Computed values

compound, functional, remark, Allen–Feldman thermal conductivity κAF at 300 K [W/(m K)], thermal diffusivity at 300 K [mm²/s]
"glassy Ba–Zn–Si–O (20.2 at.% Ba, 14.3 at.% Zn, 10.3 at.% Si and 55.2 at.% O)", r2SCAN+rVV10, a learned potential made the glass; this method failed its lab check; its conductivities tend to be low, 0.454, 0.232
amorphous As9Se91, r2SCAN+rVV10, a learned potential made the glass; this method failed its lab check; its conductivities tend to be low, 0.130, 0.101